DFT results

hexagonal BaHgSn [P63/mmc] by r²SCAN => energy of formation -0.70 eV per atom
orthorhombic PbICl [Pnma] by r²SCAN (remark: without LO-TO splitting) => top optical phonon 193 cm⁻¹
Li2YSn [F-43m] by r²SCAN => energy of formation -0.45 eV per atom
cubic Zr8P7 [Fm-3m] by r²SCAN => net moment 0.00 μB per atom